First-principles data

- short-circuited metal-ferroelectric-metal capacitor of P4mm PbTiO3(001) with RuO2-terminated SrRuO3(001) as the metal, 17 cation planes thick, ending in PbO, cubic perovskite SrRuO3 strained to fit the film, abrupt single-domain model, with La in place of all the outermost cations at its top interface, polarized away from the top interface, at the interface that the polarization points toward: r²SCAN+rVV10 (remark: not checked against measurements) areal density of contacts from the film's O to the electrode's Ru 6.6 per nm², shortest length of contacts from the film's O to the electrode's Ru 2.13 Å, mean length of contacts from the film's O to the electrode's Ru 2.13 Å, areal density of contacts from the film's Pb to the electrode's O 26.6 per nm², shortest length of contacts from the film's Pb to the electrode's O 2.53 Å, mean length of contacts from the film's Pb to the electrode's O 2.53 Å
- α-cristobalite SiO2(101) with a single-silanol density of 4.9 nm⁻², band of the antisymmetric deformation of CH3 bonded to Si (6 modes per cell) at the reacting site before the step O-SiMe3* + AlCl3 → O-AlCl2* + SiMe3Cl (earlier: SiMe3(NMe2) binds at O-H and loses NMe2 as HNMe2), lateral cell size 1.6 nm²: PBEsol (remark: such values missed their lab check in r2SCAN+rVV10) harmonic wavenumber (intensity-weighted mean) 1389 cm-1
- initially clean Ru(10-10) after adsorption of 1.1 Br atoms per nm², reaction HBr(g) → Br(surface) + 1/2 H2(g), lateral cell area of 0.92 nm²: rev-vdW-DF2//r²SCAN+rVV10 (remark: r2SCAN+rVV10 missed its lab check; r2SCAN+rVV10's magnetism here may be an artefact) mean reaction energy (from zero up to this coverage) -2.06 eV
- 2H-tungsten(IV) selenide, Se monovacancy complexed with a Re atom occupying a W lattice site, 2H polytype, at the measured lattice, charge +1, atom: Re with 5 Se at 2.47 to 2.51 Å and 2 W at 3.07 Å, part of the defect: r²SCAN ΔSCF (remark: such values missed their lab check, which had only other elements; the frozen core may make Re's shifts too large; less sure, as charge may have moved towards the hole) core-level Re 4f binding-energy shift (relative to Re on W's site at charge +1) -0.18 eV, final-state (screening) part of the Re 4f shift (relative to Re on W's site at charge +1) -0.11 eV
- amorphous In-Ga-Zn oxide (In:Ga:Zn = 1:3:2), O atom (bonded to 1 Ga and 3 Zn; to 1 Ga and 2 Zn without the defect; 3.37 Å from the defect) at an O vacancy with one H 3.9 Å away (charge -1; as H on metal; the missing O was bonded to 1 Ga and 3 Zn; the metals nearest to the vacant site are Ga at 1.6 Å, Zn at 1.6 Å, Ga at 2.0 Å, Ga at 3.2 Å and Ga at 3.3 Å): LAK on r²SCAN geometries (remark: such values missed their lab check; a learned potential made the glass; it may ionize in a larger cell; metals trap two of the electrons, and in HSE06 such forms are almost never as stable as charge +1) quadrupole coupling C_Q of ¹⁷O -3.88 MHz
- bare tetragonal SrTiO3(001), TiO2-ended, ordered monolayer of C6H6O (R-OH → RO* + H*, R = phenyl, H* on a surface anion), 2.2 molecules per nm², 2 per cell: BEEF-vdW on rev-vdW-DF2 geometries (remark: not checked against measurements) reaction energy per molecule (from the uncoated surface and the gas, negative if favourable) -1.53 eV
- InN (hexagonal, P63mc) with 6.25% Ge occupancy on the In site (2.0×10²¹ cm⁻³), periodic arrangement of neutral dopant atoms, cell size and shape as in the undoped r2SCAN bulk: r2SCAN (remark: the same calculation in HSE06 missed its lab check) change from spin-orbit coupling in the optical effective mass (undoped host with as many electrons in rigid bands) 0.0 %
- corundum (aluminium oxide), N atom occupying an O lattice site complexed with a Ca atom occupying an Al lattice site, charge +1, spin 1/2, about C1 symmetry, nucleus: O with 4 Al at 1.82 to 2.02 Å, 2.71 Å from the atom with the most spin: HSE06 (remark: this charge is never the stable one) isotropic ¹⁷O hyperfine coupling a -4.85 MHz, axial ¹⁷O hyperfine coupling b (A∥ = a + 2b) -3.88 MHz, quadrupole coupling eQVzz/h of ¹⁷O 2.74 MHz, field-gradient asymmetry η 0.75, net spin on the atom (in its Voronoi cell) 0.021 electrons, net s spin on the atom (in its PAW sphere) 0.001 electrons
- added carbon atom in amorphous Ti35Al15N50, single cell, transition state limiting the easiest percolating path, nearest neighbors N 1.81 Å and Ti 2.00, 2.02, 2.06, 2.19, 2.24 Å, ZPE not included: r2SCAN (remark: not checked against measurements; an unconverged hop may be higher; for H in metallic glasses such barriers are mostly above the measured ones; a learned potential made the glass) activation energy of permeation (per atom, from diamond) 3.13 eV
- m-zirconium oxide, Si atom occupying a Zr lattice site complexed with a C atom occupying an O lattice site, charge +3, spin 1/2, on the O site with 3 Zr at a mean 2.09 Å, about C1 symmetry, nucleus: O with 1 C at 1.37 Å and 2 Zr at 2.14 to 2.21 Å, 1.37 Å from the atom with the most spin: r²SCAN on HSE06 geometries quadrupole coupling eQVzz/h of ¹⁷O -7.35 MHz, net spin on the atom (in its Voronoi cell) 0.076 electrons
- reaction RuCl4* → RuCl3* + Cl* on Ru/Si-terminated CsCl-type RuSi(110) with 7.2 CH3 per nm² preadsorbed, simulation cell of 0.97 nm² in the surface plane: rev-vdW-DF2 (remark: the saddle has no imaginary mode on a rigid slab; the surface itself rearranges; the layer rearranges into a higher form than its reference, and a lower one may exist) Ru-Cl distance in the transition state (breaking bond) 3.87 Å, net Bader charge on the adsorbate in the transition state -1.56 e, zero-point correction to the forward barrier -0.01 eV
- water attack on the SiN_x model cluster Si(NH2)2(OH)-NHSiH3 in the aqueous phase with rupture of the Si–N bond, in neat water with 2 additional explicit waters, associative route: ωB97M-V/SMD//B3LYP-D4 (remark: this method missed its lab check) electronic energy of the third intermediate relative to the separated reactants (adduct) -44.1 kJ/mol, electronic energy of the fourth transition state relative to the separated reactants (Si-N breaks) -36.1 kJ/mol, electronic energy of the product complex relative to the separated reactants -104.1 kJ/mol